DFT results

At the r²SCAN level, Li3IrAl2 (R3m) shows a mean atomic volume of 16 Å³/atom.
According to r2SCAN+rVV10, BaZnAsP (P4/nmm) has a mean atomic volume of 23 Å³/atom.